DFT results

amorphous SiO2 surface with an OH density of 4.1 nm⁻², reaction OH* + EtSH → SEt* + H2O (surface group's replacement), 1.45 nm² cell by transition-state theory on r2SCAN+rVV10 (remark: not checked against measurements; one patch of a glass that a learned potential made) => log10 of the rate coefficient in s⁻¹ for crossing the barrier out of the adsorbed state at 300 °C -3.5, log10 of the rate coefficient in s⁻¹ for crossing the barrier out of the adsorbed state at 400 °C -1.3
five-coordinate site of GaF3(01-12), ligand transfer F* + BCl3 → Cl* + BFCl2, which hands Cl to a top Ga atom (originally bonded to 5 F), 2.01 nm² cell by transition-state theory on r2SCAN+rVV10 (remark: this method missed its lab check on barriers; a lower path may exist; the products lie above the transition state; the saddle may be that of another motion) => log10 of the unimolecular rate constant in s⁻¹ at 150 °C, adsorbed state to transition state 10.9, log10 of the unimolecular rate constant in s⁻¹ at 250 °C, adsorbed state to transition state 11.3, log10 of the unimolecular rate constant in s⁻¹ at 350 °C, adsorbed state to transition state 11.6